DFT (r2SCAN) gives MoAl5 (P6322) an absorptive part ε2 of the interband dielectric function averaged from 800 to 2500 nm of 17.

DFT (r2SCAN) predicts that LaScGe2 (Pnma) has an absorptive part ε2 of the interband dielectric function averaged from 800 to 2500 nm of 23.